Computed values

Na8Li3InPb4 (space group P-6m2, no. 187) by PET-MAD-S 1.6 (machine-learned potential) -> elastic constant C44 9.34 GPa